Q: What does HSE06 give for Be3Mn4Si3O12Se [P-43n] (remark: not the ground state)?
A: The density is 3.438 g/cm³, the mean distance to the nearest neighbour is 1.747 Å, the lattice constant a is 8.347 Å and the mean distance from Se to its 4 nearest neighbours is 2.571 Å.

Q: What does PBEsol give for Ag3Pd3Cd2 [Fmmm, no. 69]?
A: The energy of formation is -0.22 eV/atom.

Q: What does PET-OMat-S (machine-learned potential) give for the (100) surface of V8Ir [I4/mmm] (8.9 Å film)?
A: The surface energy is 2.85 J/m2.

Task: estimate the r2SCAN result for Zr_Hf[0] in ScHfZr2 [P4/mmm, no. 123] (32-site supercell, all Δμ = 0 relative to the elemental phases).
Answer: defect formation energy -0.08 eV

Q: What does PBEsol give for La2GaAl7 [P-4m2, no. 115]?
A: The density of states within about 0.4 eV of the Fermi level is 0.487 states/eV per atom.

Task: estimate the PBEsol+DMFT result for A15 trimolybdenum silicide [Pm-3n, no. 223].
Answer: largest lasting moment of a d shell in the paramagnet 0.033 μB and largest instantaneous moment of a d shell 1.739 μB

Q: What does LDA give for the (001) surface of Mg2Sc2Co [I4/mmm] (10.0 Å film) (remark: doubtful: it includes the strain energy of another functional's geometry)?
A: The surface energy is 0.80 J/m2.

Q: What does MACE-MPA-0 (machine-learned potential) give for YbNi2Si2 [Fmmm]?
A: The volume is 15.2 Å³/atom.

Q: What does PBEsol give for Nb2GaC MAX phase [P63/mmc]?
A: The volume is 14.2 Å³/atom.

Q: What does LDA give for Li2HgBr4 [I-4, no. 82]?
A: The energy of formation is -1.33 eV/atom.

Q: What does AM05 give for Bi_Si in Sc2Rh5B2Si [P4/mbm, no. 127] (1/4 substitution)?
A: The density of states within about 0.4 eV of the Fermi level is 0.272 states/eV per atom.

Q: What does HSE06 give for Co3Ni3Cu [P63/m, no. 176]?
A: The density of states within about 0.4 eV of the Fermi level is 0.351 states/eV per atom, the spin polarisation near the Fermi level is -41.76 % and the largest spin moment on one atom is 2.186 μB.